Calculated properties

PET-MAD-S 1.6 (machine-learned potential) predicts that orthorhombic MoWB8 (Pmmn, orthorhombic) (superlattice period 2 + 2) has a bulk modulus K of 293 GPa.
MACE-MPA-0 (machine-learned potential) gives MnNi3Al2Zn2 (P4/mmm) (4 + 4 superlattice) a bulk modulus K of 128 GPa.
SevenNet-l3i5 (machine-learned potential) predicts that monoclinic Na6ZnAlSn (Cm, monoclinic) (superlattice period 1 + 1) has a bulk modulus K of 17 GPa.
LDA gives rhombohedral Al2AsP (R3m, rhombohedral) (superlattice period 1 + 1) a bulk modulus K of 80 GPa.
PET-OMat-S (machine-learned potential) gives monoclinic NiPdGeSi (Pm, monoclinic) (superlattice period 1 + 1) a bulk modulus K of 138 GPa.
PBEsol predicts that B3 aluminum antimonide has a bulk modulus K of 54 GPa. Experimentally, it has a bulk modulus of 58 GPa (zincblende).
PET-OMat-S (machine-learned potential) gives tetragonal HfCoNi (P-4m2, tetragonal) (superlattice period 2 + 2) a bulk modulus K of 170 GPa.
PET-OMAD-S (machine-learned potential) predicts that tetragonal In2PAs (P-4m2, tetragonal) has a bulk modulus K of 59 GPa.
MACE-MPA-0 (machine-learned potential) predicts that Pd2GeSi (Pmn21) has a bulk modulus K of 124 GPa.
MACE-MPA-0 (machine-learned potential) gives GaBiSb2Se6 (P1) (1 + 1 superlattice) a bulk modulus K of 13 GPa.
PET-OMat-S (machine-learned potential) predicts that monoclinic Co2AgCuSn4 (P2/m, monoclinic) has a bulk modulus K of 85 GPa.
MACE-MPA-0 (machine-learned potential) gives monoclinic Ta2Zr2Si3Ge (Pm, monoclinic) (remark: doubtful: it relaxed to a cell whose proportions differ from the given one's by over 8%) a bulk modulus K of 124 GPa.
SevenNet-0 (machine-learned potential) predicts that tetragonal Li2MgAg (P4/mmm, tetragonal) (superlattice period 1 + 1) has a bulk modulus K of 32 GPa.
EAM (force field) gives Co2PdPtNi2 (P3m1) (1 + 1 superlattice) a bulk modulus K of 174 GPa.
PET-OMAD-S (machine-learned potential) predicts that TaAsP (P2/m) (1 + 1 superlattice) has a bulk modulus K of 147 GPa.
r2SCAN+rVV10 predicts that 3R-MoSSe (R3m) has a bulk modulus K of 54 GPa.
PET-OMat-S (machine-learned potential) gives trigonal CoPtNi (P3m1, trigonal) a bulk modulus K of 208 GPa.
PET-OMAD-S+D3(BJ) (machine-learned potential) predicts that trigonal Tl2Al2SSe3 (P3m1, trigonal) has a bulk modulus K of 41 GPa.
PET-OMat-S (machine-learned potential) predicts that hexagonal Ta4Nb2C3N3 (P-62m, hexagonal) (superlattice period 1 + 1) has a bulk modulus K of 305 GPa.
MACE-MPA-0 (machine-learned potential) predicts that rhombohedral Al2LaYO6 (R-3, rhombohedral) (superlattice period 2 + 2) has a bulk modulus K of 188 GPa.
MACE-MPA-0 (machine-learned potential) predicts that monoclinic CdHg2Zn3Se3S3 (Cm, monoclinic) (superlattice period 1 + 1) has a bulk modulus K of 49 GPa.
SevenNet-0 (machine-learned potential) predicts that rhombohedral In2GaAlO6 (R3, rhombohedral) has a bulk modulus K of 156 GPa.
MACE-MPA-0 (machine-learned potential) predicts that trigonal Ti2MoWC2 (P3m1, trigonal) (superlattice period 1 + 1) has a bulk modulus K of 261 GPa.
PET-OMat-S (machine-learned potential) predicts that trigonal RuRhNi2 (P3m1, trigonal) has a bulk modulus K of 228 GPa.
MACE-MPA-0 (machine-learned potential) predicts that tetragonal NiPd (P4/nmm, tetragonal) (superlattice period 2 + 2) has a bulk modulus K of 180 GPa.
EAM (force field) gives Ta4MoWCo2 (P4/nmm) (2 + 2 superlattice) a bulk modulus K of 169 GPa.
PET-OMat-S (machine-learned potential) gives FeCo2BSn (P4/mmm) a bulk modulus K of 174 GPa.
PET-OMAD-S (machine-learned potential) predicts that hexagonal KGeSb (P6_3mc, hexagonal) has a bulk modulus K of 27 GPa.
PET-OMat-S (machine-learned potential) predicts that YNiIr (Imma) (1 + 1 superlattice) has a bulk modulus K of 153 GPa.
SevenNet-l3i5 (machine-learned potential) gives monoclinic Co2PtCu (P2/m, monoclinic) a bulk modulus K of 216 GPa.
PBEsol predicts that AlInGa2Sb4 (P3m1) (1 + 1 superlattice) has a bulk modulus K of 49 GPa.
SevenNet-l3i5 (machine-learned potential) predicts that orthorhombic Ta2W2GeSi7 (Imm2, orthorhombic) (superlattice period 1 + 1) has a bulk modulus K of 200 GPa.